Calculated properties

According to DD-PBE0 on HSE06 geometries, a titanium-on-indium substitution next to interstitial oxygen in bixbyite In2O3 in Ia-3 (charge 0, spin 1/2, on the In site with 6 O at a mean 2.19 Å, about C1 symmetry, nucleus: In with 6 O at 2.12 to 2.27 Å, 2.64 Å from the atom with the most spin) (remark: this charge is never the stable one) has a site spin magnetisation (Voronoi-cell integration) of 0.002 electrons.